DFT results

Compound & Case & Functional & Remark & Stable charge state at the VBM of amorphous ZrO$_2$ [e] & Stable charge state at the CBM of amorphous ZrO$_2$ [e] \\
\hline
V_O near the a-ZrO$_2$/a-SiO$_2$ interface & 0.6 Å into the amorphous ZrO2 from interface 2, at a site bonded to 1 Si + 2 Zr & r2SCAN & one site in one model; shallow levels aren't counted; the defect moves or rebonds away from this site; includes a wider rearrangement of the stack; a lower structure may be missing & 2 & -1 \\